DFT results

We ran DFT-LDA on ordered Ge₀.₅Si₀.₅O₂ (#5) (remark: doubtful: it includes the strain energy of another functional's geometry) and found that its ΔEf is -2.40 eV atom⁻¹.

We ran DFT-LDA on CoRhAl (F-43m) and found that its net magnetic moment μ is 0.66 μB per atom.